Calculated properties

MoP2 (C2/m), (100) surface, 7.4 Å film | GGA-PBE | electronic DOS in a window of about ±0.2 eV centered on the Fermi energy: 0.472 states/eV per atom
Sn (tin), (111)-oriented film, with a thickness of about 8 Å | r²SCAN | electronic DOS in a window of about ±0.2 eV centered on the Fermi energy: 0.613 states/eV per atom
WAs₂ (tungsten diarsenide) (C2/m, #12), (100)-oriented surface, 7.9 Å slab | GGA-PBE | electronic DOS in a window of about ±0.2 eV centered on the Fermi energy: 0.638 states/eV per atom
MoCo, (101)-oriented film, ~8 Å slab cut parallel to the {111} planes of the cubic parent structure | LDA (VWN) | electronic DOS in a window of about ±0.2 eV centered on the Fermi energy: 1.271 states/eV per atom